Computed values

1. SiO₂(101) surface in the α-cristobalite phase with a silanol number of 4.9 OH/nm² (single silanols), etch step (*O)SiF3 + H2S(g) → *OH + SiF3(SH)(g) (H2S breaking the last Si-O back bond; once the site has reacted with 2 HF), 1.63 nm² cell: HSE06-D3(BJ)//r2SCAN+rVV10 with a ωB97M-V cluster correction (remark: r2SCAN+rVV10 missed its lab check on barriers) E(TS) − E(adsorbed reactants) 2.06 eV, transition-state energy relative to the separated reactants 1.57 eV, backward activation energy Ea,b (adsorbed products as reference) 1.29 eV
2. adsorbate-free Si(001)-(2×1) strained biaxially by +3.0% in the surface plane, reaction Si2H6(g) → SiH3* + SiH3* (dissociative adsorption; the two halves go to facing atoms of two dimer rows) at whichever two nearby dimer atoms give the lowest path (bare Si and bare Si), 2.51 nm² cell: HSE06-D3(BJ)//r2SCAN+rVV10 (remark: r2SCAN+rVV10 missed its lab check on barriers; a bare dimer is flat rather than buckled in some state; a barrierless path may exist; a spin crossing wasn't calculated; its electronic state is in doubt; on this stretched face a flat dimer may be lower) surface reaction barrier from the adsorbed reactant, E_act 0.62 eV, transition-state energy relative to the separated reactants -0.19 eV, activation energy of the reverse reaction 2.39 eV, effective energy barrier (largest climb from any state to any later state on the path) 0.62 eV